{"formula": "tetragonal Ru₂PtNi", "sg": "No. 99", "case": "(110) facet, 7.6 Å thick", "xc": "DFT (r2SCAN)", "workfunction [eV]": 5.10}
{"formula": "TaW2", "sg": "Fmmm", "case": "(001) surface, 6.7 Å film", "xc": "DFT (LDA)", "workfunction [eV]": 5.13}